Formula	Symmetry	System	Method	Remark	Result
antimony	#221	r²SCAN geometry	r2SCAN with spin–orbit coupling + Boltzmann transport with a constant mean free path	not checked against measurements; without dispersion, so weakly bound layers or chains may lie too far apart; the lattice has imaginary phonons at 295 K in one or more functionals	transverse orbital magnetoresistance Δρ/ρ at Bλ = 100 T nm (averaged over three axes) 0.79 %; transverse orbital magnetoresistance Δρ/ρ at Bλ = 1000 T nm (averaged over three axes) 23 %; longitudinal orbital MR ratio [ρ(B) − ρ(0)]/ρ(0) at Bℓ = 100 T nm, three-axis mean 0.091 %; longitudinal orbital MR ratio [ρ(B) − ρ(0)]/ρ(0) at Bℓ = 1000 T nm, three-axis mean 3.2 %
CuAu-ordered GaAlAs$_2$	#115	molybdenum interstitial defect (Mo$_\text{i}$), atomically ordered alloy, each species in equilibrium with its pure elemental phase	rev-vdW-DF2 with HSE06 band edges	a lower state may be missing; not checked against measurements	ΔH$_f$ (E$_F$ = E$_{VBM}$ + E$_g$/2) 3.27 eV; preferred defect charge q with the electron chemical potential at mid-gap 0.00 e
monoclinic (P21/c) HfO2 with Ce on 9.38% of the cation sites	-	stress-free, one quasi-random Hf29Ce3O64 cell	DFT-LDA	not checked against measurements	E − E_Pca2_1 -24.6 meV per formula unit
amorphous In-Zn-O with In:Zn = 5:1	-	In atom (neighbours O at 2.05, 2.06, 2.13 and 2.14 Å; H at 1.92 Å; nearest metal Zn at 3.06 Å; 1.92 Å from the defect) at an O vacancy holding two H (charge +2; as one H on metal and a hydroxyl; the missing O was bonded to 3 In; nearest metals In at 2.1 Å, In at 2.1 Å, In at 2.3 Å, In at 3.4 Å and In at 3.6 Å)	LAK on r2SCAN geometries	such values missed their lab check, which had only other elements; a learned potential made the glass; includes a lasting rearrangement of the glass	¹¹⁵In NQCC (C_Q) 114 MHz; quadrupolar asymmetry 0.77
the gas-phase reaction Te(SiMe3)Cl → TeCl + SiMe3	-	-	ωB97M(2)//PBE0-D3(BJ)	spin-orbit coupling is treated only roughly	bond dissociation enthalpy, ΔH_298 283.4 kJ mol⁻¹
step in which adsorbed TiF$_4$ and adsorbed SiH$_3$ react to give adsorbed TiF$_3$ and adsorbed SiH$_3$F on Si-terminated C54-TiSi$_2$(111)	-	-	RPBE//rev-vdW-DF2	only an estimate, as no saddle converged	E$_{TS}$ − E$_{IS}$, with the reactants adsorbed separately as the initial state 0.91 eV
amorphous Si3N4 with 4.3 NH2 and 4.3 NH per nm²	-	reaction RuO4 → RuO4* (in which the surface's Si-N bond parts) at a full inhibitor layer of HCOOH (bound by HCOOH + NH2* → CHO2* + NH3; 4.3 per nm²), 1.16 nm² cell	r2SCAN+rVV10	not checked against measurements; from a constrained structure, not a true saddle; its edge-sharing tetrahedra may be unusually reactive; one patch of a glass that a learned potential made; other bonds change too; the slab has a lower form	TS energy relative to separated reactants 2.95 eV; E$_{TS}$ − E$_{IS}$, with the adsorbed state as initial state (IS) 3.48 eV; ΔE$_{TS}$ = E$_{TS}$(with inhibitor) − E$_{TS}$(without inhibitor), best site on each surface 2.55 eV
cleavage of the V–O bond by aqueous HF$_2$⁻ in the VO(OH)$_2$-OVO(OH)$_2$ cluster model of V$_2$O$_5$	-	1 M etchant, 3 more waters treated explicitly, bond from the metal to the incoming group forms first	LC-ωPBE-D3(BJ)/SMD//B3LYP-D4	this method missed its lab check; the metal has fewer neighbors than in many solids, so may react far more easily than its film; the metal may hold too few waters; ωB97M-V's barriers on metals are below measured ones; forms with a further bridge, which can be much lower, were left out	free energy of activation ΔG$_{act}$ (25 °C, max. rise from reactants or any prior minimum) 47.8 kJ mol⁻¹; per-bond log10 TST rate (rate in s⁻¹) for 1 M etchant at T = 25 °C 4.4
the gas-phase dissociative electron attachment e⁻ + TiF3(NH3) → TiF2(NH3) + F⁻	-	-	PBE0-D3(BJ)//ωB97X-D3(BJ)	not checked against measurements	thermodynamic energy threshold E$_{thr}$ at 0 K 2.74 eV
gaseous CoH2Cl	-	name: chlorodihydridocobalt	CCSD(T)//ωB97X-D3(BJ)	not checked against measurements	negative-ion vertical detachment energy 3.49 eV
bare GaN(10-10)	-	surface Ga atom (bonded to 3 N, and to C of the adsorbate; 0.2 Å above the adsorbate-free surface's top heavy atom) beside reacted SiMe3Cl (split into C2H6ClSi (on Ga and N) and CH3 (on Ga)), coverage 1.01 per nm²	r2SCAN ΔSCF on r2SCAN+rVV10 geometries	its lab check passed, but had no case like this; its calibration, in a metal, may not carry over; other products may be lower	Ga 2p3/2 binding energy (referenced to the vacuum level of the adsorbate-free surface, calibrated to one measured line) 1121.95 eV
gas-phase reaction CuCl(OH2) → CuCl + H2O	-	-	PBE0-D3(BJ)	this method missed its lab check	bond dissociation enthalpy, ΔH_298 112.7 kJ mol⁻¹; molar reaction entropy Δ_rS_m at 298 K and 1 bar 124 J/(mol K)